Simulation summary

spinel cadmium chromium selenide [Fd-3m] was studied in GGA-PBE, where its crystallographic density D_x equals 5.511 g cm⁻³, its mean nearest-neighbor separation equals 2.571 Å, its lattice constant a equals 10.87 Å and its average distance from the Cd site to its 4 nearest neighbors equals 2.648 Å. When it is measured, the density is 5.68 g/cm³ (spinel) and a = 10.721 Å (spinel).